Calculated properties

Compound, System, Theory, Remark, ΔE_elec(triplet − singlet) [eV]
gaseous Nb(NtBu)(NEt2)2⁻, "singlet, anion of: (tert-butylimido)bis(diethylamido)niobium", PBE0-D3(BJ)//ωB97X-D3(BJ), -, 0.12
gaseous NF2⁻, "singlet, anion of: nitrogen difluoride", ωB97M-V//ωB97X-D3(BJ), -, 0.43
gaseous TiCp(OMe)2⁻, "singlet, anion of: (cyclopentadienyl)dimethoxotitanium", ωB97M-V//ωB97X-D3(BJ), a ground state's spin is unsure; more diffuse functions might bind the anion more; the ion is at best metastable, 0.00
gaseous MoCl5(NHMe2)⁺, "singlet, cation of: pentachloro(dimethylamine)molybdenum", r2SCAN-D4//ωB97X-D3(BJ), a ground state's spin is unsure, 0.41
gaseous HfCpCl2⁻, "singlet, anion of: dichloro(cyclopentadienyl)hafnium", ωB97M-V//ωB97X-D3(BJ), a ground state's spin is unsure, 0.17
gaseous Mo(NtBu)2Br⁻, "singlet, anion of: bromobis(tert-butylimido)molybdenum", PBE0-D3(BJ)//ωB97X-D3(BJ), -, 0.07
gaseous Ni(PH3), name: (phosphine)nickel, PBE0-D3(BJ)//ωB97X-D3(BJ), -, 0.12
gaseous MoCl4I⁺, "singlet, cation of: tetrachloroiodomolybdenum", r2SCAN-D4//ωB97X-D3(BJ), a ground state's spin is unsure, 0.49